DFT results

We ran r2SCAN on La4Y2SnSiC2 (space group I4/mmm) (remark: doubtful: the cell and its end members may not have kept one structure) and found that its alloy formation enthalpy from the Fm-3m parent compounds Y6SnSiC2 and La6SnSiC2 is 36.12 meV/atom. When La2Y4SnSiC2 (space group I4/mmm) is calculated with PBEsol (remark: doubtful: the cell and its end members may not have kept one structure), the alloy formation enthalpy from the Fm-3m parent compounds Y6SnSiC2 and La6SnSiC2 is 38.41 meV/atom.